PBE run on scandium lead tantalum oxide ScPb2TaO6 (No. 25), uniaxial strain ε = -1% along [100] (remark: doubtful) finished: hole mass (harmonic mean over directions) = 0.563 m_e
optB88-vdW run on scandium indium nitride Sc4InN5 (No. 12) finished: hole mass (harmonic mean over directions) = 0.511 m_e